According to r2SCAN meta-GGA, orthorhombic ZrO<sub>2</sub> [Pnma] has an electron density of states mass of 1.2 m_e, an effective density of conduction states at 300 K of 3.2e+19 per cm³, a distance to the next conduction band of 0.27 eV, a hole mass of 1.7 m_e, a hole density of states mass of 2.8 m_e and an effective density of valence states at 300 K of 1.1e+20 per cm³.
At the r2SCAN meta-GGA level, hexagonal SrYNi<sub>2</sub>P<sub>2</sub> [P6<sub>3</sub>/mmc] shows a wavelength (dip in reflectance) of 410 nm and a reflectance (dip in reflectance) of 22 %.
At the r2SCAN meta-GGA level, orthorhombic CaIrGa<sub>3</sub>Al [Pmma] shows an electrons per atom (filled shells, Ir 5d) of 8.1, a band centre from the Fermi level (filled shells, Ir 5d) of -3.34 eV, an electrons per atom (filled shells, Ga 4s) of 1.1, a band centre from the Fermi level (filled shells, Ga 4s) of -6.54 eV, an electrons per atom (filled shells, Ga 4p) of 2.3 and a band centre from the Fermi level (filled shells, Ga 4p) of -3.31 eV.
At the r2SCAN meta-GGA level, CoPt2Cu [Pmmm] shows a magnetisation of 0.59 T and a spin polarisation at Fermi level of -43 %.